When Ce-doped m-Hf0.5Zr0.5O2 (P21/c), 6.25 cat% Ce (lattice-matched to the polar phase's (001) plane under -1% biaxial strain, own minimum-energy orientation, cation disorder from a single Hf15Zr15Ce2O64 SQS) is calculated with r2SCAN+rVV10 (remark: not checked against measurements), the smallest of the three pseudocubic lattice parameters is 5.016 angstrom, the intermediate edge length of the pseudocubic cell is 5.218 angstrom and the pseudocubic long-axis length is 5.325 angstrom.